Task: estimate the SevenNet-0 (machine-learned potential) result for alpha-stannous oxide (P4/nmm) (remark: doubtful: it includes the strain energy of another functional's geometry).
Answer: energy relative to the Cmce structure -112.2 meV/atom

Q: What does rigid-ion Morse (force field) give for low cristobalite (silicon dioxide)?
A: The energy relative to the Cmce structure is -39.34 meV/atom.